DFT results

## La₅Pt₂Bi₃Sb₂ (P3̄m1), (011̄4) face
RPBE results
H adsorption energy (RPBE): -0.60 eV